cubic Rh$_{3}$Hf (No. 221), at a pressure of 20 GPa; GGA-PBEsol; lattice constant a: 3.801 Å; density: 14.74 g/cm³; mean distance to the nearest neighbour: 2.688 Å; shortest distance from Rh to its first shell of neighbours: 2.688 Å; longest distance from Rh to its first shell of neighbours: 2.688 Å; change in volume: -6.623 %; vs experiment: Rh3Hf (Cu3Au type, Pm-3m) at ambient pressure: a = 3.912 Å
orthorhombic Pb$_{2}$MgSe$_{2}$Te (No. 44); GGA-PBEsol; lattice constant a: 4.212 Å; lattice constant b: 6.168 Å; lattice constant c: 12.80 Å; density: 7.233 g/cm³; mean distance to the nearest neighbour: 2.885 Å; shortest distance from Pb to its first shell of neighbours: 2.957 Å
PrLa3Co8P8 (P4/mmm); GGA-PBE; lattice constant a: 3.770 Å; lattice constant c: 22.37 Å
WTaSe$_{4}$, two-dimensional structure, uniaxial strain ε$_{yy}$ = +1%, y in-plane and ⊥ shortest lattice vector; GGA-PBE; lattice constant a: 3.398 Å; lattice constant b: 5.962 Å; mean distance to the nearest neighbour: 2.572 Å; height between the outermost atoms: 3.374 Å; shortest distance from Ta to its first shell of neighbours: 2.589 Å; longest distance from Ta to its first shell of neighbours: 2.619 Å
trigonal MoReS$_{2}$Te$_{2}$ (No. 156), (0001) in-plane biaxial strain of +1.6%; PBE+D3(BJ); lattice constant a: 3.328 Å; lattice constant c: 12.70 Å; density: 8.200 g/cm³; mean distance to the nearest neighbour: 2.509 Å; shortest distance from S to its first shell of neighbours: 2.370 Å; longest distance from S to its first shell of neighbours: 2.421 Å
orthorhombic SnNiCu$_{2}$ (No. 59), (001) in-plane biaxial strain of +1.5%; GGA-PBEsol; lattice constant a: 4.337 Å; lattice constant b: 5.311 Å; lattice constant c: 4.669 Å; density: 9.404 g/cm³; mean distance to the nearest neighbour: 2.595 Å; shortest distance from Ni to its first shell of neighbours: 2.598 Å
tetragonal AuMnV$_{6}$Tb$_{2}$ (No. 99); GGA-PBE; lattice constant a: 3.872 Å; lattice constant c: 11.71 Å
TaWS4 (P-3m1), -1.2% biaxial strain in the (0001) plane; PBE+D3(BJ); lattice constant a: 3.189 Å; lattice constant c: 24.16 Å; density: 7.695 g/cm³; mean distance to the nearest neighbour: 2.428 Å; shortest distance from S to its first shell of neighbours: 2.413 Å; longest distance from S to its first shell of neighbours: 2.443 Å